Cs₃AsTe₄ (space group Pnma) (temperature: 300) was studied in r²SCAN+rVV10, where its phonon thermal conductivity along the c axis at 300 K from r2SCAN Boltzmann transport calculations equals 0.22 W/m·K.
Within r2SCAN, Zn₂CoGa₃O₈ (space group R3̄m) (temperature: 300) is found to have a phonon thermal conductivity along the c axis at 300 K from r2SCAN Boltzmann transport calculations of 28.09 W/m·K.
Within r2SCAN, wurtzite AlAs (temperature: 300) is found to have a phonon thermal conductivity along the c axis at 300 K from r2SCAN Boltzmann transport calculations of 84.31 W/m·K. In experiments on AlAs (F-43m), the thermal conductivity is 84 W/(m K) (bulk, approximate value).
BeSeO₄ (space group I4̄) (temperature: 300) was studied in r²SCAN+rVV10, where its phonon thermal conductivity along the c axis at 300 K from r2SCAN Boltzmann transport calculations equals 17.27 W/m·K.